At the r2SCAN+rVV10 level, C19H17N (P2_1) shows an electric field gradient (EFG) V_zz at nitrogen nuclei of -9.33 ×10²¹ V/m², a η_Q(N) of 0.31, a magnitude of C_Q(N) of 4.61 MHz and a highest pure quadrupole resonance frequency of nitrogen of 3.81 MHz. At the DFT-r2SCAN level, Cu3InY4 (R-3m) shows an interband contribution to ε_2 at 0.5 eV of 72, an interband contribution to ε_2 at 0.75 eV of 36, an interband contribution to ε_2 at 1 eV of 20, an interband contribution to ε_2 at 1.25 eV of 15, an interband contribution to ε_2 at 1.5 eV of 12 and an interband contribution to ε_2 at 2 eV of 11. At the r2SCAN+SOC level, BeP2O6 (beryllium metaphosphate) (P2_1/c) shows a spin-splitting energy ΔE (VB) of 0.00 meV, a VB spin-splitting coefficient α of 0.00 eV Å, a spin-splitting energy ΔE (CB) of 0.00 meV and a k-linear conduction-band spin-splitting coefficient of 0.00 eV Å. At the DFT-r2SCAN level, K3BN2 (R-3c) shows a magnitude of C_Q(B) of 3.36 MHz, a highest pure quadrupole resonance frequency of boron of 1.68 MHz, an electric field gradient (EFG) V_zz at nitrogen nuclei of -1.25 ×10²¹ V/m², a η_Q(N) of 0.00, a magnitude of C_Q(N) of 0.616 MHz and a highest pure quadrupole resonance frequency of nitrogen of 0.462 MHz. At the DFT-r2SCAN level, Pd3Ag2Au6 (C2/m) shows an incompressibility of 153 GPa. According to r2SCAN+U, gamma-manganese(III) oxyhydroxide has an effective mass of holes at 33° to the bc-plane normal of 3.0 m₀ and an effective mass of holes in the b direction of 3.5 m₀. According to DFT-r2SCAN, GaMnNiPd (F-43m) has a Mn 3d contribution to N(E_F) in states per eV per Mn atom of 0.31, a Ni 3d contribution to N(E_F) in states per eV per Ni atom of 0.87, a Pd 4d contribution to N(E_F) in states per eV per Pd atom of 0.32, a Ga 4s contribution to N(E_F) in states per eV per Ga atom of 0.063 and a Ga 4p contribution to N(E_F) in states per eV per Ga atom of 0.47. At the DFT-HSE06 level, NiPd2Rb2S4 (Fmmm) shows a calculated lowest direct bandgap of 2.25 eV and a calculated electronic band gap E_g with SOC included of 2.03 eV.